ZrO₂ in non-crystalline form, one He atom, static, min.-energy site, 1 cell, d(center–nearest atom) = 2.43 Å in pristine glass, min. contact d(He···Zr) = 2.48 Å
functional: r2SCAN+rVV10
remark: a learned potential made the glass
harmonic wavenumber of the guest with the glass held still (highest mode): 390 cm-1
harmonic wavenumber of the guest with the glass held still (2nd highest mode): 290 cm-1
harmonic wavenumber of the guest with the glass held still (3rd highest mode): 260 cm-1

Si₂₂C₂₂O₃₃H₆₆ model of organosilicate glass (SiCOH) with a methyl-to-silicon ratio of 1, one H2O molecule, static, min.-energy site, 1 cell, d(center–nearest atom) = 1.33 Å in pristine glass, min. contact d(H···O) = 1.87 Å
functional: r2SCAN+rVV10
remark: the glass is a bond-switching model
harmonic wavenumber of the guest with the glass held still (highest mode): 3770 cm-1
harmonic wavenumber of the guest with the glass held still (2nd highest mode): 3640 cm-1
harmonic wavenumber of the guest with the glass held still (3rd highest mode): 1630 cm-1
harmonic wavenumber of the guest with the glass held still (4th highest mode): 610 cm-1
harmonic wavenumber of the guest with the glass held still (5th highest mode): 430 cm-1
harmonic wavenumber of the guest with the glass held still (6th highest mode): 370 cm-1

hydrogenated amorphous silicon carbonitride (SiCN:H) with 21% H (modelled as Si46N32C26H28), one H2O molecule, at one cell's lowest site, centred 1.9 Å from the nearest atom of the undisturbed glass, closest contact H to H 1.59 Å, at rest
functional: r2SCAN+rVV10
remark: the glass is a bond-switching model; for the intact gas, which may also react with the glass
harmonic wavenumber of the guest with the glass held still (highest mode): 3670 cm-1
harmonic wavenumber of the guest with the glass held still (2nd highest mode): 3580 cm-1
harmonic wavenumber of the guest with the glass held still (3rd highest mode): 1610 cm-1
harmonic wavenumber of the guest with the glass held still (4th highest mode): 550 cm-1
harmonic wavenumber of the guest with the glass held still (5th highest mode): 460 cm-1
harmonic wavenumber of the guest with the glass held still (6th highest mode): 330 cm-1

Al₂O₃ in non-crystalline form, one Kr atom, static, min.-energy site, 1 cell, d(center–nearest atom) = 2.33 Å in pristine glass, min. contact d(Kr···Al) = 2.75 Å
functional: r2SCAN+rVV10
remark: a learned potential made the glass
harmonic wavenumber of the guest with the glass held still (highest mode): 160 cm-1
harmonic wavenumber of the guest with the glass held still (2nd highest mode): 140 cm-1
harmonic wavenumber of the guest with the glass held still (3rd highest mode): 100 cm-1

densified non-crystalline SiO₂, one Cl2 molecule, static, min.-energy site, 1 cell, d(center–nearest atom) = 2.48 Å in pristine glass, min. contact d(Cl···O) = 2.78 Å
functional: r2SCAN+rVV10
remark: the glass is a bond-switching model; for the intact gas, which may also react with the glass
harmonic wavenumber of the guest with the glass held still (highest mode): 540 cm-1
harmonic wavenumber of the guest with the glass held still (2nd highest mode): 210 cm-1
harmonic wavenumber of the guest with the glass held still (3rd highest mode): 170 cm-1
harmonic wavenumber of the guest with the glass held still (4th highest mode): 140 cm-1
harmonic wavenumber of the guest with the glass held still (5th highest mode): 110 cm-1
harmonic wavenumber of the guest with the glass held still (6th highest mode): 90 cm-1

amorphous SiOCN with 11% H (modelled as Si40O40N18C10H14), one H2 molecule, at one cell's bottleneck, in a ring of 9 Si, 6 N and 3 O atoms, centred 1.67 Å from the nearest atom of the undisturbed glass, closest contact H to H 1.83 Å, at the transition state
functional: r2SCAN+rVV10
remark: the glass is a bond-switching model
harmonic wavenumber of the guest with the glass held still (highest mode): 4290 cm-1
harmonic wavenumber of the guest with the glass held still (2nd highest mode): 660 cm-1
harmonic wavenumber of the guest with the glass held still (3rd highest mode): 630 cm-1
harmonic wavenumber of the guest with the glass held still (4th highest mode): 500 cm-1
harmonic wavenumber of the guest with the glass held still (5th highest mode): 430 cm-1

amorphous silicon oxycarbide with 9% C and no H (modelled as Si42C10O64), one Xe atom, at one cell's bottleneck, in a ring of 6 Si, 1 C and 5 O atoms, centred 1.78 Å from the nearest atom of the undisturbed glass, closest contact Xe to O 2.57 Å, at the transition state
functional: r2SCAN+rVV10
remark: the glass is a bond-switching model
harmonic wavenumber of the guest with the glass held still (highest mode): 200 cm-1
harmonic wavenumber of the guest with the glass held still (2nd highest mode): 180 cm-1

borophosphosilicate glass with three B and two P to 14 Si (modelled as Si28B6P4O75), one Xe atom, at one cell's lowest site, centred 2.97 Å from the nearest atom of the undisturbed glass, closest contact Xe to O 3.24 Å, at rest
functional: r2SCAN+rVV10
remark: the glass is a bond-switching model
harmonic wavenumber of the guest with the glass held still (highest mode): 80 cm-1
harmonic wavenumber of the guest with the glass held still (2nd highest mode): 40 cm-1
harmonic wavenumber of the guest with the glass held still (3rd highest mode): 30 cm-1

hybrid organosilica glass (SiCOH) with CH₂ substituted for one in four bridging oxygens (simulation cell Si₃₂C₁₆O₄₈H₃₂), one H2O molecule, TS geometry, bottleneck site of one supercell, within a ring formed by 9 Si, 1 C and 8 O atoms, centred 2.16 Å from the closest atom of the undistorted network, shortest contact H···O = 1.68 Å
functional: r2SCAN+rVV10
remark: the glass is a bond-switching model
harmonic wavenumber of the guest with the glass held still (highest mode): 3830 cm-1
harmonic wavenumber of the guest with the glass held still (2nd highest mode): 3650 cm-1
harmonic wavenumber of the guest with the glass held still (3rd highest mode): 1580 cm-1
harmonic wavenumber of the guest with the glass held still (4th highest mode): 740 cm-1
harmonic wavenumber of the guest with the glass held still (5th highest mode): 520 cm-1
harmonic wavenumber of the guest with the glass held still (6th highest mode): 420 cm-1

OSG network (SiCOH) of composition Si₃₀C₁₀O₅₅H₃₀ with a third as many CH3 groups as silicon atoms, one CH4 molecule, TS structure, migration bottleneck in one model cell, d(center–nearest atom) = 1.16 Å in the pristine glass, shortest contact r(H···H) = 2.15 Å
functional: r2SCAN+rVV10
remark: the glass is a bond-switching model
harmonic wavenumber of the guest with the glass held still (13th highest mode): 190 cm-1
harmonic wavenumber of the guest with the glass held still (14th highest mode): 150 cm-1

Y₂O₃ in non-crystalline form, one H2O molecule, static, min.-energy site, 1 cell, d(center–nearest atom) = 2.41 Å in pristine glass, min. contact d(H···O) = 1.55 Å
functional: r2SCAN+rVV10
remark: a learned potential made the glass; for the intact gas, which may also react with the glass
harmonic wavenumber of the guest with the glass held still (7th highest mode): 380 cm-1
harmonic wavenumber of the guest with the glass held still (8th highest mode): 280 cm-1
harmonic wavenumber of the guest with the glass held still (9th highest mode): 210 cm-1

H₁₂Si₁₀₈ model of a-Si:H with 10% H, one CH4 molecule, guest stationary in the most stable position of one cell, its centre 2.09 Å from the nearest atom of the empty glass, nearest guest–host pair H–H at 2.06 Å
functional: r2SCAN+rVV10
remark: a learned potential made the glass
harmonic wavenumber of the guest with the glass held still (7th highest mode): 1300 cm-1
harmonic wavenumber of the guest with the glass held still (8th highest mode): 1300 cm-1
harmonic wavenumber of the guest with the glass held still (9th highest mode): 1290 cm-1
harmonic wavenumber of the guest with the glass held still (10th highest mode): 380 cm-1
harmonic wavenumber of the guest with the glass held still (11th highest mode): 280 cm-1
harmonic wavenumber of the guest with the glass held still (12th highest mode): 240 cm-1